compound	symmetry	theory	result
tetragonal NaGdF₄	I4₁/amd, tetragonal	r2SCAN	effective density of valence states at 300 K 8.3e+19 per cm³; distance to the next valence band of its spin 0.09 eV; distance to the valence top of the other spin 0.52 eV
monoclinic K₂AgNpCl₈	P2/m, monoclinic	r2SCAN+rVV10	magnetisation 0.065 T
orthorhombic SrZn₅	Pnma, orthorhombic	r2SCAN	elastic constant (C44) 38.2 GPa; elastic constant (C55) 31.5 GPa; elastic constant (C66) 43.4 GPa
hexagonal K₃Fe₂H₉	P6₃/mmc, hexagonal	r2SCAN	electrons per atom (filled shells, K 3p) 6.0; band centre from the valence band top (filled shells, K 3p) -13.92 eV; electrons per atom (filled shells, Fe 3d) 6.8; band centre from the valence band top (filled shells, Fe 3d) -2.00 eV; electrons per atom (filled shells, H 1s) 1.3; band centre from the valence band top (filled shells, H 1s) -3.52 eV
tetragonal Zr₃Co₂Zn	P4/mmm, tetragonal	r2SCAN	plasma frequency 2.59 eV; rms Fermi velocity 3.41 ×10⁵ m/s; resistivity times mean free path 27.2 ×10⁻¹⁶ Ω m²; lowest plasma frequency 1.46 eV; highest plasma frequency 3.00 eV; resistivity times mean free path along best axis 20.7 ×10⁻¹⁶ Ω m²
triclinic NaFe₂I₂Br₆	P-1, triclinic	r2SCAN+U+rVV10	nearest neighbours (Fe–Br) 2.33 Å; nearest neighbours (Fe–I) 2.62 Å; nearest neighbours (Na–Br) 2.90 Å
NaAgPuS3	P21/m	r2SCAN	magnetisation 0.33 T
triclinic C₁₈H₂₀Li₂O₁₂	P-1, triclinic	r2SCAN+rVV10	elastic constant (C44) 7.7 GPa; elastic constant (C55) 17.3 GPa; elastic constant (C66) 13.2 GPa; elastic constant (C14) 3.4 GPa; elastic constant (C15) 9.9 GPa; elastic constant (C16) -13.1 GPa